First-principles data

amorphous HfO2 surface at a coverage of 6.7 OH per nm², surface O atom (bonded to 2 Hf; accepting an H bond from N; 1.3 Å below the adsorbate-free surface's top heavy atom) beside reacted Al(NMe2)3 (turned into C6H19AlN3 (with H from the slab, on Hf and O)), coverage 0.84 per nm²; r2SCAN on r2SCAN+rVV10 geometries (remark: one small patch, and a learned potential made the glass; other products may be lower); ground-state Bader charge of O: -1.28 e; q_Bader(O) with the core hole (hole charge included): -0.77 e
OH-terminated amorphous SiO2 (4.1 OH nm⁻²), band of the antisymmetric Mo-Cl stretch of Cl bonded to Mo (one mode per cell) at the reacting site after the step O-H* + (O)2MoCl3* → (O)3MoCl2* + HCl (earlier: MoCl5 binds at O-H and loses Cl as HCl, then the grafted group loses Cl as HCl to another O-H), 1.5 nm² cell; GGA-PBEsol (remark: not checked against measurements; one small patch, and a learned potential made the glass; the product may have lower forms; less sure, as it couples to atoms that were held); absolute IR intensity A per cell (E-field perpendicular to the surface): 14 km/mol